First-principles data

Within PBEsol on HSE06 geometries, an yttrium-on-hafnium substitution (YHf) in monoclinic hafnium oxide (charge 0, spin 1/2, about C1 symmetry, nucleus: O with 3 Hf at 2.05 to 2.16 Å, 2.62 Å from the atom with the most spin) (remark: a lower, rearranged state exists) is found to have an isotropic ¹⁷O hyperfine coupling a of -9.42 MHz, an axial ¹⁷O hyperfine coupling b (A∥ = a + 2b) of -16.6 MHz, a quadrupole coupling eQVzz/h of ¹⁷O of -1.46 MHz and a net spin on the atom (in its Voronoi cell) of 0.107 electrons. Hf on Si's site next to interstitial H in alpha-quartz SiO2 (space group P3221) (charge 0, spin 1/2, about C1 symmetry, nucleus: O with 2 Si at 1.61 Å, 2.53 Å from the atom with the most spin) was studied in HSE06 (remark: this charge is never the stable one), where its isotropic ¹⁷O hyperfine coupling a equals -4.23 MHz, its axial ¹⁷O hyperfine coupling b (A∥ = a + 2b) equals -2.88 MHz, its quadrupole coupling eQVzz/h of ¹⁷O equals -5.48 MHz, its field-gradient asymmetry η equals 0.18, its net spin on the atom (in its Voronoi cell) equals 0.014 electrons and its net s spin on the atom (in its PAW sphere) equals 0.001 electrons. The silicon-vacancy pair (SiAl–VO) in α-alumina (charge 0, spin 1/2, about C1 symmetry, nucleus: O with 1 Si at 1.81 Å and 3 Al at 1.88 to 1.98 Å, 1.81 Å from the atom with the most spin) was studied in PBEsol on HSE06 geometries (remark: this charge is never the stable one), where its isotropic ¹⁷O hyperfine coupling a equals -56.5 MHz, its axial ¹⁷O hyperfine coupling b (A∥ = a + 2b) equals -5.53 MHz, its quadrupole coupling eQVzz/h of ¹⁷O equals -2.56 MHz and its net spin on the atom (in its Voronoi cell) equals 0.037 electrons.